Computed values

1. orthorhombic GdPd₂S (Cmcm, #63): DFT-r2SCAN ρ_calc 8.83 g/cm3, ΔE vs. competing phases 119 meV atom⁻¹, energy of cohesion 4.94 eV atom⁻¹, DOS(E_F) 0.26 per eV per atom
2. cubic HfIrLiPb (F-43m, #216): DFT-r2SCAN magnetization M 0.00 μB per atom